We ran r²SCAN+rVV10 on initially unpassivated InP(110) with nitrogen adsorbed to an areal density of 2.7 atoms/nm² (1.47 nm² cell) (remark: a rebuilt layer, which a real surface needn't reach; from a provisional projection) and found that its mean N-In ICOHP (added N bonded to 2 In and 1 P, with at least one of those over 0.6 Å above it) is -3.91 eV, its mean N-In bond order ICOBI (added N bonded to 2 In and 1 P, with at least one of those over 0.6 Å above it) is 0.58, its mean N-P ICOHP (added N bonded to 2 In and 1 P, with at least one of those over 0.6 Å above it) is -11.92 eV and its mean N-P bond order ICOBI (added N bonded to 2 In and 1 P, with at least one of those over 0.6 Å above it) is 1.30.